Compound; Functional; Barrier against return [eV]; Pair's relaxation volume [Å³]
Al PKA in InSb (ε = −2%); VASP (LDA); 0.385; -22.2